Q: What does HSE06 give for Pt<sub>Ir</sub> (5-fold site) in LaIr<sub>2</sub>SnGe (Cmme, no. 67) (1 out of 12)?
A: The substitution energy is -0.86 eV.

Q: What does HSE06 give for Sb substituting for S (site 3 of 3) in a sheet of Pt2S3Se (1 in 18) (remark: doubtful: it includes the strain energy of another functional's geometry)?
A: The substitution energy is 1.41 eV.

Task: estimate the r2SCAN result for Br_Se in monoclinic Ga₂SSeTe (Cc, no. 9) (1 of 6 replaced).
Answer: substitution energy 1.35 eV

Task: estimate the r2SCAN result for Cd<sub>Zn</sub> in stannite Ag<sub>2</sub>ZnSnTe<sub>4</sub> (1 out of 4).
Answer: substitution energy -0.04 eV

Q: What does r2SCAN give for As<sub>In</sub> (6-fold site) in Pd<sub>2</sub>In<sub>3</sub> (P-3m1, no. 164) (1 out of 18)?
A: The substitution energy is 1.07 eV.

Task: estimate the MACE-MPA-0 (machine-learned potential) result for Zn<sub>Co</sub> in RhCo<sub>8</sub>S<sub>8</sub> (I4/mmm, no. 139) (1 out of 16).
Answer: substitution energy 0.80 eV

Q: What does r2SCAN give for Cu<sub>Zn</sub> (site 4 of 4) in Hg<sub>2</sub>Zn<sub>4</sub>STe<sub>5</sub> (P1, no. 1) (1 out of 12)?
A: The substitution energy is 1.34 eV.

Q: What does HSE06 give for Bi<sub>Y</sub> in Y<sub>2</sub>HfN<sub>3</sub> (I4/mmm, no. 139) (1 out of 10) (remark: doubtful: it includes the strain energy of another functional's geometry)?
A: The substitution energy is 6.44 eV.

Task: estimate the rVV10 result for Hg substituting for Ga in GaS (R-3m) (1 in 14).
Answer: substitution energy 1.71 eV

Task: estimate the r2SCAN result for Bi<sub>Te</sub> in CuGa<sub>2</sub>Te<sub>4</sub> (P-42m, no. 111) (1 out of 16).
Answer: substitution energy 0.72 eV

Task: estimate the PBEsol result for Br<sub>Cl</sub> in NaO<sub>2</sub>Cl (C2/c, no. 15) (1 out of 6).
Answer: substitution energy 0.14 eV

Q: What does r2SCAN give for In<sub>Mg</sub> in MgAg<sub>2</sub>TeSe<sub>4</sub> (Imma, no. 74) (1 out of 4)?
A: The substitution energy is 1.09 eV.